## PH3 on α-cristobalite SiO2 (101) with 4.9 NH2 per square nanometre, not dissociated, surface concentration 0.61E14 cm-2
RPBE-D3//r2SCAN+rVV10 results
remark: not checked against measurements; the surface is metastable, as it has a lower form
binding energy to the surface (negative if bound): -0.29 eV

## SiHCl3 adsorbed on a NiSi(111) surface terminated by nickel and silicon and already carrying 1.9 cyclopentadienyl ligands per square nanometer, slab cell with a surface area of 1.54 nm²
optB88-vdW//rev-vdW-DF2 results
remark: the same calculation in rev-vdW-DF2 missed its lab check on clean surfaces
ΔE_ads (negative for stable adsorption): -0.67 eV

## SiH2(NHtBu)2 adsorbed on a free monolayer of WS2, not dissociated, surface concentration 0.72E14 cm-2
ωB97M-V//r2SCAN+rVV10 results
remark: not checked against measurements
binding energy to the surface (negative if bound): -0.81 eV

## SiMe4 adsorbed on fluorinated bixbyite In2O3(111), with 3.4 bridging F per nm², not dissociated, surface concentration 0.56E14 cm-2
RPBE-D3//r2SCAN+rVV10 results
remark: not checked against measurements
binding energy to the surface (negative if bound): -0.50 eV